Simulation summary

Within Stillinger-Weber (force field), Zn8SeTe7 (P3m1) (-3% biaxial strain in the (10-10) plane, other dimensions held) is found to have a lowest optical phonon at the zone centre (negative if imaginary) of 24.90 cm⁻¹.
In3AlAsP3 (Pmm2) was studied in r²SCAN+SOC, where its volume equals 24.9 Å³/atom.